{"formula": "ScBeAl", "sg": "P-62m", "case": "no spin", "xc": "r2SCAN", "E_form [eV atom⁻¹]": -0.24}
{"formula": "SnGeSe2", "sg": "Pmc21", "xc": "r2SCAN+rVV10", "E_form [eV atom⁻¹]": -0.34}
{"formula": "Rh4Ir", "sg": "P-3m1", "xc": "r2SCAN", "E_form [eV atom⁻¹]": 0.01}
{"formula": "SnMgK2O4", "sg": "I-4", "xc": "r2SCAN", "E_form [eV atom⁻¹]": -2.03}
{"formula": "Tc2Np", "sg": "I41/amd", "xc": "r2SCAN", "E_form [eV atom⁻¹]": -0.07}
{"formula": "Ac2ThO4I2", "sg": "I4/mmm", "xc": "r2SCAN+rVV10", "E_form [eV atom⁻¹]": -3.44}
{"formula": "H2S3Cl3F3", "sg": "P1", "xc": "r2SCAN+rVV10", "E_form [eV atom⁻¹]": -0.85}
{"formula": "InPt2Lu", "sg": "Fm-3m", "xc": "PBE", "E_form [eV atom⁻¹]": -0.90}
{"formula": "Mn3RbO6", "sg": "C2/m", "xc": "r2SCAN+U", "E_form [eV atom⁻¹]": -1.97}
{"formula": "ZrNiCl6", "sg": "R-3", "xc": "r2SCAN+U", "E_form [eV atom⁻¹]": -1.63}
{"formula": "CdHgSrF6", "sg": "P-6", "xc": "r2SCAN+rVV10", "E_form [eV atom⁻¹]": -2.81}
{"formula": "Sn2Cu2Sr", "sg": "I4/mmm", "xc": "r2SCAN", "E_form [eV atom⁻¹]": -0.27}
{"formula": "NiVNb", "sg": "R-3m", "xc": "r2SCAN", "E_form [eV atom⁻¹]": -0.18}
{"formula": "AlInS3", "sg": "R3c", "xc": "r2SCAN", "E_form [eV atom⁻¹]": -0.95}
{"formula": "ThSb2", "sg": "P4/nmm", "xc": "r2SCAN", "E_form [eV atom⁻¹]": -0.93}
{"formula": "Fe6Mn2O11", "sg": "P1", "xc": "r2SCAN", "E_form [eV atom⁻¹]": -1.65}